With PBEsol+D3, we obtain for Mg3CdHgSeTe4 in P1 an energy of mixing from Cd4HgSeTe4 and Mg4HgSeTe4 in the I-4 structure of 1.145 meV/atom.